DFT results

We ran v2-sregTM on a (10-10)-oriented film of Zr2HfC3 (about 11 Å thick ({211} on the underlying cubic axes), with Ge for the outermost C) and found that its calculated band gap is 0.0 eV. When C38-type AlMnGe is calculated with PBEsol+DMFT, the largest lasting moment of a d shell in the paramagnet is 1.797 μB and the largest instantaneous moment of a d shell is 2.484 μB. When a neutral indium antisite on the aluminum site (In_Al) (site 1 of 2) in orthorhombic ordered In0.5Ga0.125Al0.375Sb [Fmm2] (32-atom cell, from the pure elements) is calculated with r2SCAN, the formation energy is 0.0 eV. When the (0 1 0) monoclinic WNbHf2C4 surface [C2/m] (7.9 Å film) is calculated with LDA (remark: doubtful: it includes the strain energy of another functional's geometry), the surface energy is 3.5 J/m2. We ran r²SCAN+D3(BJ) on a nanosheet of monoclinic Ga6Te4SeS [Cm] (1 layer) and found that its calculated smallest direct gap is 1.929 eV. When a neutral vacancy on the strontium sublattice (V_Sr) in tetragonal PdSrGe3 [I4mm] (25-atom cell) is calculated with PBEsol, the density of states within about 0.4 eV of the Fermi level is 0.373 states/eV per atom. When the (10-10) rhombohedral AlGa2Ni4Y surface [R-3m] (3.5 Å film) is calculated with PBEsol, the surface energy is 1.8 J/m2. When Cu3NiO4 [Fmmm] is calculated with LDA (remark: doubtful: it includes the strain energy of another functional's geometry), the energy of mixing from CuO and NiO in the P42/mmc structure is 3.385 meV/atom. We ran HSE06 on the (0001) surface of NbNi3 [R-3m] (19.2 Å film) and found that its density of states within about 0.2 eV of the Fermi level is 0.272 states/eV per atom. When a silicon substitutional on oxygen (Si_O) (site 1 of 4) in monoclinic ZnBa2O3 [C2/c] (1 in 12) is calculated with MACE-MPA-0+D3(BJ) (machine-learned potential), the substitution energy is 5.6 eV. When a tin substitutional on lutetium (Sn_Lu) in β-Lu2Si2O7 (1 in 6) is calculated with MACE-MPA-0 (machine-learned potential), the substitution energy is 6.7 eV. We ran MACE-MPA-0 (machine-learned potential) on Br substituting for Se in Ga2SSeTe [Cc] (1 in 6) and found that its substitution energy is -0.1 eV.